At the mBJ level, ordered Sn0.5Si0.5O2 (space group Pmn2_1) shows a calculated band gap of 3.15 eV.

According to GGA-PBE, GeSc2Se2Te2 (space group Imm2) has a unit cell dimension a of 5.702 Å, a b-axis length of 5.786 Å, a unit-cell parameter c of 11.35 Å, a ρ of 5.105 g/cm3, an average distance from each atom to its closest neighbor of 2.729 Å and a shortest interatomic distance of 2.662 Å.